Simulation summary

Compound, Symmetry, System, Theory, Remark, Mn off-site displacement Δr [Å]
Si (elemental silicon), -, "Mn_Si center, neutral defect with 3 unpaired electrons", DFT (r2SCAN), "rough, as its electronic state depends on the k-points", 0.07
AlN (aluminium nitride), -, "Mn_Al center, net charge: -1, number of unpaired electrons: 5", DFT (r2SCAN), -, 0.02
zinc-blende Ge0.5Si0.5, -, "Mn_Si center, neutral defect with 3 unpaired electrons, host modeled as ordered", DFT (r2SCAN), "rough, as its electronic state depends on the k-points", 0.02
alpha-aluminum(III) oxide, R-3c, "Mn_Al center, net charge: -1, number of unpaired electrons: 5", DFT (r2SCAN), -, 0.19
3C-SiC, F-43m, "Mn on C's site, charge +2, 3 unpaired electrons, Mn relaxed off the site, like an interstitial beside a vacancy", DFT (r2SCAN), -, 1.45